DFT results

Crystal  Space group  Method  Result
Eu$_3$CaN$_2$H$_2$  Cm  r²SCAN  cell volume per atom 17 Å3/atom
La2Ge2Se  R-3m  r²SCAN+rVV10  average Bader volume per La atom 23.5 Å^3; average Bader volume per Ge atom 23.8 Å^3; average Bader volume per Se atom 34.0 Å^3